Simulation summary

| Crystal | Symmetry | Case | Method | Result |
|---|---|---|---|---|
| Al2As3Ga2Sb | #156 | - | HISS | lowest optical-branch frequency at the BZ center (negative for an imaginary mode) 48.49 cm⁻¹ |
| BaCd2Cs2S4 | #12 | - | PET-MAD-S 1.6 (machine-learned potential) | V/N 32 Å³/atom |
| B3Ta | #166 | - | PET-OMat-S (machine-learned potential) | V/N 9 Å³/atom |
| PdPt5Ta4 | #123 | ε_[100] = +1.5%, uniaxial | MS-PBEl | calculated band gap 0.0 eV |